Calculated properties

| Compound | Case | Method | Remark | Result |
|---|---|---|---|---|
| bare α-quartz SiO2(0001), closed by siloxane bridges | C atom (in C9H24HfN3; bonded to 3 H and N; one of 3 alike) of the adsorbed product of the step Hf(NEtMe)4 → Hf(NEtMe)3* + NEtMe*, coverage 0.70 per nm² | r2SCAN+rVV10 | the product may have lower forms | shortest bond length C-H 1.09 Å; longest bond length C-H 1.10 Å; bond length C-N 1.45 Å; height above the adsorbate-free surface's top heavy atom 5.2 Å |
| HfO2(-111) (monoclinic phase, bare surface) | etch step *HfCl + HCl(g) → *HfCl-Cl + H (on 1 O), where Cl is shared with Hf (HCl splitting its H-Cl bond; once the site has reacted with 1 HCl), cell area 1.31 nm² | ωB97M-V//r2SCAN+rVV10 | not checked against measurements; a higher saddle may lie on the way; a lower path may exist; the saddle covers only a later part of the step | activation barrier (from the start of the path) 0.32 eV; transition-state energy (relative to the separated reactants) -0.81 eV |